[r2SCAN with HSE06 band edges] As2CaMg2 (P-3m1), C_As center, at the chemical potential limit most favorable to the defect (remark: further charges may be stable): formation energy with Fermi level in mid gap = 1.63 eV
[r2SCAN+rVV10] Cu2Cd0.9Zn0.1GeTe4 (I-42m), substitutionally disordered alloy: volume = 28.0 Å³/atom
[DFT (r2SCAN)] (010)-oriented CsFO3S surface (P21/c), top layer OF, then Cs, from the bulk band edges: ionization energy = 7.38 eV
[hybrid DFT (HSE06)] CaF2 (Fm-3m), La_Ca–v_F center: binding energy (positive if they attract) (La_Ca(+1) + v_F(0) → La_Ca–v_F(+1)) = 0.11 eV, binding energy (positive if they attract) (La_Ca(+1) + v_F(-1) → La_Ca–v_F(0)) = 0.96 eV, binding energy (positive if they attract) (La_Ca(0) + v_F(-1) → La_Ca–v_F(-1)) = 0.65 eV
[HSE06 on a learned potential's paths] BaTe2 (I4/mcm), Ba vacancy diffusion, ion charge: 2, path: the easiest: migration barrier = 0.86 eV
[r2SCAN+rVV10] Nb2S6W (C2/m): exfoliation energy = 23.4 meV/Å², exfoliation energy = 75 meV/atom, exfoliation energy from a better stacking = 25.1 meV/Å², layer states at Fermi level = 0.29 per eV per atom, layer band overlap = 0.18 eV
[DFT (r2SCAN)] (10-10)-oriented Li13Sn5 surface (P-3m1), top layer half a layer of Li4Sn2, then Li5Sn: work function = 3.43 eV
[DFT (r2SCAN)] Sr4Pd5P5 (Cmcm), (010) surface, ending in Pd over P: outer atoms move out from slab middle (Pd) = -0.29 Å
[r2SCAN+rVV10] GaxAl1−xSb (x = 0.489) (F-43m), substitutionally disordered alloy: mixing energy = 3.6 meV/atom, interaction parameter = 0.029 eV per shared site, density = 4.88 g/cm³, volume above Vegard's law = 0.0 %
[r2SCAN with HSE06 band edges] Y4Hf3O12 (P-1), interstitial O, in the growth that favours it most: formation energy with Fermi level in mid gap = -0.42 eV
[r2SCAN with HSE06 band edges] AgLa3Se7Si (P63), N_Se center, crystallographic site 6c, frac. coords. [0.11, 0.59, 0.72] (remark: further charges may be stable): transition level above valence band (+1/-1) = 0.34 eV, transition level below conduction band (+1/-1) = 2.02 eV
[DFT (r2SCAN)] cubic BaNbO3: nearest neighbours (Nb–O) = 2.05 Å, nearest neighbours (Ba–O) = 2.90 Å
[r2SCAN with HSE06 band edges] CaO7Si2Zr (C2), P_Si center, at the chemical potential limit most favorable to the defect: formation energy with Fermi level at valence band top (charge +1) = -3.35 eV, formation energy with Fermi level at valence band top (charge 0) = 1.80 eV, formation energy with Fermi level at valence band top (charge -1) = 7.58 eV, formation energy with Fermi level at valence band top (charge -2) = 13.83 eV, formation energy with Fermi level at valence band top (charge -3) = 20.28 eV
[hybrid DFT (HSE06)] ILaO9V2 (Pbcm), vanadium-on-La antisite defect: transition level above valence band (0/-1) = 2.63 eV, transition level below conduction band (0/-1) = 1.32 eV
[hybrid DFT (HSE06)] LaI3 (Cmcm), (021) surface, ending in I over La, from the bulk band edges: ionization energy = 6.65 eV
[r2SCAN with HSE06 band edges] N4WZn3 (Pmn21), N_Zn center, crystallographic site 4b, atomic coordinates (0.25, 0.33, 0.5): transition level above valence band (+3/+1) = 0.76 eV, transition level below conduction band (+3/+1) = 3.08 eV, transition level above valence band (+1/0) = 1.31 eV, transition level below conduction band (+1/0) = 2.53 eV, transition level above valence band (0/-1) = 1.58 eV, transition level below conduction band (0/-1) = 2.26 eV